Computed values

crystal & space group & system & functional & remark & a_iso(¹¹⁹Sn) [MHz] & anisotropic ¹¹⁹Sn hyperfine coupling constant b (A∥ = a + 2b) [MHz] \\
\hline
rutile SnO2 & P42/mnm & Ni on Sn's site, charge +1, spin 1/2, about C2v symmetry, nucleus: Sn with 6 O at 2.05 to 2.09 Å, 3.63 Å from the atom with the most spin, mean of 2 alike & r2SCAN on HSE06 geometries & the isotropic part lacks core polarization & 33.9 & -0.36 \\